Simulation summary

a-Al$_2$O$_3$ slab with 7.2 surface OH per nm², reaction O-H* + BCl3 → O-BCl2* + HCl, 1.11 nm² periodic slab, gas held at 10 Pa
functional: transition-state theory on rev-vdW-DF2//r2SCAN+rVV10
remark: not checked against measurements; one patch of a glass that a learned potential made; other bonds change too; the slab has a lower form; with estimated vibrations
Arrhenius desorption energy E$_{des}$ of the gaseous product, T = 250 °C: 0.36 eV
log10 k$_{des}$ (k$_{des}$ in s⁻¹) for the gaseous product at 250 °C: 11.9

gaseous GaMeBr⁻, singlet, anion of: bromo(methyl)gallium
functional: ωB97X-D3(BJ)
Ga Hirshfeld charge: -0.12 e
sum of Hirshfeld atomic charges over the CH3 ligand: -0.38 e
Br Hirshfeld charge: -0.50 e

the reactant complex of the gas-phase addition MoO2Cl2 + CH3OH → MoO(CH3O)(OH)Cl2, singlet
functional: ωB97M-V//ωB97X-D3(BJ)
remark: not checked against measurements
H − H(separated reactants) at 298 K: -47.9 kJ/mol

solid Ir(C6H8)(C5H4Me) (C6H8 has SMILES C1=CCCC=C1), molecular solid crystallizing in P21/c, primitive cell containing 4 formula units
functional: rev-vdW-DF2
remark: this method missed its lab check on differences between like compounds; melting and decomposition are ignored; this method overstates metal-organics' vapor pressures, on average over tenfold; this functional's sublimation energies depend on the pseudopotentials
log10(p$_{vap}$/Pa) at 25 °C: -0.3
log10(p$_{vap}$/Pa) at 75 °C: 2.1
log10(p$_{vap}$/Pa) at 125 °C: 3.9
temperature giving 1 Torr saturation vapor pressure over the solid: 349 K

hydrogenation of the surface acac ligand to Hacac* by HCOOH*, leaving HCOO*, on Rh(111), Hacac: acetylacetone (enol), acac: acetylacetonate
functional: rev-vdW-DF2
remark: this method missed its lab check
E$_{act}$ vs. separately adsorbed reactants: 0.05 eV

C_Si + H near the 4H-SiC/SiO$_2$ interface (polar faces), 0.8 Å inside 4H-SiC from interface 1, SiO$_2$/4H-SiC on the (0001) Si face
functional: HISS
remark: one site in one model; not checked against measurements
E$_b$(H) at constant q = -1 (vs. free H atom, E$_b$ > 0 means bound): 3.86 eV
energy gain on capture of a neutral H atom from vacuum (Fermi level at the 4H-SiC conduction-band minimum, positive if exothermic): 3.67 eV

a-InGaZnO (In:Ga:Zn = 1:3:2), O atom (neighbours Ga at 1.81 Å (which has 4 O), Ga at 1.81 Å (3 O), Zn at 1.97 Å (4 O); 3.06 Å from the defect) at an O vacancy holding one H (charge 0; as H on metal; the missing O was bonded to 2 Ga and 1 Zn; nearest metals Ga at 1.8 Å, Ga at 1.9 Å, Zn at 2.6 Å, Ga at 3.5 Å and Zn at 3.6 Å)
functional: HSE06 on r2SCAN geometries
remark: a learned potential made the glass; this form is never the stable one in HSE06
N$_s$↑ − N$_s$↓ in the atom's PAW sphere: 0.008 electrons
spin-up minus spin-down p occupancy of the atom's PAW sphere: 0.058 electrons

MgPd$_2$ (Pnma), r2SCAN-relaxed structure, b < a < c
functional: LAK
average Fermi velocity: 8.61 ×10⁵ m/s

gas-phase reaction Ta(SiH3)Cl4 → TaCl4 + SiH3
functional: PBE0-D3(BJ)
Ta-Si bond length to the leaving ligand in the reactant: 2.635 angstrom
total Mayer-Wiberg bond order to the leaving ligand: 0.89
k$_{rel}$ (relaxed force constant) of the bond undergoing dissociation: 134 N/m
atoms-in-molecules (AIM) charge on the leaving ligand in the reactant: 0.00 e
electronic dissociation energy with fragments kept at their geometries in the reactant: 230 kJ/mol

Ti(CH$_3$)/TiSi(210) (Si termination, lattice parameters b < c < a)
functional: r2SCAN+rVV10//rev-vdW-DF2
remark: the same calculation in rev-vdW-DF2 missed its lab check
formation energy w.r.t. Ti(s) + CH$_4$(g) + H$_2$(g): 0.72 eV

surface-bound CO on the mixed Al/Co-terminated (110) plane of CoAl, A = 0.91 nm²
functional: optB88-vdW//rev-vdW-DF2
remark: not checked against measurements
average adsorption energy per adsorbate at a coverage of 1.1 nm⁻² (negative if bound): -2.23 eV
average adsorption energy per adsorbate at a coverage of 6.6 nm⁻² (negative if bound): -2.16 eV
average adsorption energy per adsorbate at a coverage of 8.8 nm⁻² (negative if bound): -2.04 eV
average adsorption energy per adsorbate at a coverage of 9.9 nm⁻² (negative if bound): -1.85 eV
average adsorption energy per adsorbate at a coverage of 11.0 nm⁻² (negative if bound): -1.69 eV
average adsorption energy per adsorbate at a coverage of 13.2 nm⁻² (negative if bound): -1.44 eV

aqueous-phase Si–Br cleavage through HF attack on a SiH$_2$(SiH$_3$)–Br cluster representing silicon after halogen etching, 3 extra explicit H2O, [etchant] = 1 M, direct, adduct-free alternative to the lowest pathway found
functional: LC-ωPBE-D3(BJ)/SMD//B3LYP-D4
remark: this method missed its lab check
Gibbs free energy barrier at 25 °C (largest rise from the reactants or any preceding minimum): 31.9 kJ/mol

gaseous MnCl
functional: ωB97M-V//PBE0-D3(BJ)
energy of the broken-symmetry quintet relative to the septet: 21.3 kJ/mol

β-trisilicon tetranitride, complex of phosphorus replacing silicon and phosphorus replacing silicon (P$_\text{Si}$–P$_\text{Si}$), charge -1, spin 1/2, about C1 symmetry, nucleus: P with 2 N at 1.73 to 1.76 Å, part of the defect and with the most spin
functional: PBEsol on HSE06 geometries
remark: this charge is never the stable one; the isotropic part lacks core polarization; in a test radical the isotropic part was over 25% off the all-electron value
A$_{iso}$(³¹P): 238 MHz
anisotropic part of the ³¹P hyperfine tensor, (A∥ − a$_{iso}$)/2: 237 MHz

O interstitial in an amorphous In-Zn mixed oxide (In:Zn = 1:3 by moles of metal), at a site where it rests at charge 0 as a peroxide ion, with O bonded to Zn at 2.06 Å, Zn at 2.06 Å, In at 2.40 Å, and O bonded to Zn at 1.96 Å, Zn at 2.16 Å, Zn at 2.24 Å
functional: DD-PBE0
remark: a learned potential made the glass; not checked against measurements, and a related check on crystals missed; one site in one model; includes a lasting rearrangement of the glass
(0/-2) CTL below the CBM: 0.98 eV
(0/-2) CTL above the VBM: 1.86 eV

gallium monoarsenide (F$\bar{4}$3m), He interstitial at the (111) coherent twin boundary, rotation-type twin, total supercell charge 0
functional: HSE06 on r2SCAN geometries (VASP)
remark: not checked against measurements
segregation energy at the lowest-energy site in the fault (negative = bound): -0.206 eV